Formula & Symmetry & Functional & Remark & Result \\
\hline
TaB2(10-11) (P6/mmm) on a Te(10-10) (P3121) substrate & - & r²SCAN+rVV10 & this method failed a lab check: work of separation & work per unit area to separate the interface into two free surfaces 1.11 J m⁻² \\
MnFe4CoRh2 & P4/nmm, tetragonal & r2SCAN meta-GGA & - & E_f -0.2 eV per atom \\
Mg7Zn8In5N5S15 & Pmc21 & r2SCAN meta-GGA & - & E_f -1.0 eV per atom \\
Hf3InB4 & P-6m2, hexagonal & r2SCAN meta-GGA & - & compression modulus 184 GPa \\
Pnma MgB4(001) on I-42d MgSiAs2(110) & - & r²SCAN+rVV10 with HSE06 band edges & - & valence band discontinuity ΔE_v (positive if higher in MgB4) 1.55 eV; conduction band discontinuity ΔE_c (positive if higher in MgB4) 0.471 eV \\
BaO(100) (Fm-3m)/SiS2(110) (Ibam) heterointerface, fit 2 & - & r²SCAN+rVV10 with HSE06 band edges & - & valence band discontinuity ΔE_v (positive if higher in BaO) 2.51 eV; conduction band discontinuity ΔE_c (positive if higher in BaO) 1.86 eV \\
Cu(100) (Fm-3m) on a NiSb(10-10) (P63/mmc) substrate & - & r²SCAN+rVV10 & - & work per unit area to separate the interface into two free surfaces 1.93 J m⁻²; shortest interatomic distance across the interface 2.49 Å; Φ(Cu) − Φ(NiSb) -0.178 eV \\
KLaS2(10-14) (R-3m) on a RbSmS2(10-14) (R-3m) substrate & - & r²SCAN+rVV10 & - & work per unit area to separate the interface into two free surfaces 1.00 J m⁻²; shortest interatomic distance across the interface 2.84 Å; potential step due to the interface dipole -0.0407 eV \\
MgAl2O4(111) (Fd-3m) on a FeP2(001) (Pnnm) substrate, fit 2 & - & r²SCAN+rVV10 & - & shortest interatomic distance across the interface 1.76 Å; potential step due to the interface dipole -4.14 eV \\
AlN(10-10) (P63mc)/Ca2ZnN2(110) (I4/mmm) heterointerface & - & r²SCAN+rVV10 with HSE06 band edges & - & valence band discontinuity ΔE_v (positive if higher in AlN) -0.656 eV; conduction band discontinuity ΔE_c (positive if higher in AlN) 3.39 eV \\
InN(11-20) (P63mc)/BaSnO3(100) (Pm-3m) heterointerface & - & r²SCAN+rVV10 with HSE06 band edges & - & valence band discontinuity ΔE_v (positive if higher in InN) 2.07 eV; conduction band discontinuity ΔE_c (positive if higher in InN) 0.167 eV \\
Fm-3m SnTe(100) on Fm-3m MgO(100) & - & r²SCAN+rVV10 & - & work per unit area to separate the interface into two free surfaces 0.412 J m⁻²; shortest interatomic distance across the interface 3.10 Å; potential step due to the interface dipole 0.395 eV \\
Gd3Si5 on top of CdSe(0001) & - & r2SCAN meta-GGA & - & interface energy per unit area -1.18 J m⁻² \\
Cu(111) (Fm-3m) on a Ba3As2O8(0001) (R-3m) substrate & - & r²SCAN+rVV10 with HSE06 band edges & this method failed a lab check: a barrier's change between two metals on one substrate & n-SBH 3.51 eV; p-SBH 2.76 eV \\
Co2FeAl(100) (Fm-3m) on a LiCl(100) (Fm-3m) substrate & - & r²SCAN+rVV10 with HSE06 band edges & this method failed a lab check: a barrier's change between two metals on one substrate & n-SBH 3.25 eV; p-SBH 4.65 eV \\
ZnSe(110) (F-43m) on a CdP2(100) (Pna21) substrate & - & r²SCAN+rVV10 & - & work per unit area to separate the interface into two free surfaces 0.782 J m⁻²; shortest interatomic distance across the interface 2.38 Å; potential step due to the interface dipole 0.728 eV \\
SiO2(10-10) (P3221)/SrSb2O6(10-11) (P-31m) heterointerface & - & r²SCAN+rVV10 with HSE06 band edges & - & valence band discontinuity ΔE_v (positive if higher in SiO2) -0.147 eV; conduction band discontinuity ΔE_c (positive if higher in SiO2) 2.86 eV \\
PtS2(0001) (P-3m1)/Ag2GeS3(110) (Cmc21) heterointerface, fit 2 & - & r²SCAN+rVV10 with HSE06 band edges & - & valence band discontinuity ΔE_v (positive if higher in PtS2) 0.547 eV; conduction band discontinuity ΔE_c (positive if higher in PtS2) 0.126 eV \\
V2ReCo & P4/mmm, tetragonal & r2SCAN meta-GGA & - & mass density 11.09 g/cm³; energy relative to competing phases 25 meV atom⁻¹; cohesive energy per atom 5.68 eV per atom; total DOS at the Fermi energy 0.57 per eV per atom \\
Sr2Nb5O9(001) (P4/mmm) on a NaBr(100) (Fm-3m) substrate & - & r²SCAN+rVV10 with HSE06 band edges & this method failed a lab check: a barrier's change between two metals on one substrate & n-SBH 2.49 eV; p-SBH 2.85 eV \\
β-Al0.25In0.25Ga1.5O3/β-Al1.25In0.25Ga0.5O3 on β-Al0.5Ga1.5O3(010) & - & a dielectric-dependent hybrid+SOC & - & conduction band discontinuity ΔE_c (positive if higher in β-Al1.25In0.25Ga0.5O3) 0.775 eV; computed band gap E_g of β-Al0.25In0.25Ga1.5O3 5.06 eV; computed band gap E_g of β-Al1.25In0.25Ga0.5O3 6.02 eV \\
BaSe(100) (Fm-3m) on a BeF2(10-11) (P3121) substrate & - & r²SCAN+rVV10 & - & work per unit area to separate the interface into two free surfaces 0.444 J m⁻²; shortest interatomic distance across the interface 2.27 Å; potential step due to the interface dipole -0.431 eV \\
monolayer WSSe (S side down) on Tl(10-10) & - & r²SCAN+rVV10 with HSE06 band edges & this method failed a lab check: a barrier's change between two contacts, against spectra & n-SBH 0.236 eV; p-SBH 1.69 eV \\
Sn(100) on monazite-type LaPO4(010) & - & r²SCAN+rVV10 & this method failed a lab check: a work of adhesion's change between two substrates & reversible work per unit area to separate the interface into two free surfaces 0.370 J m⁻²; work of adhesion (capped at twice the metal surface energy) 0.374 J m⁻²; Young contact angle θ_Y 112 degrees \\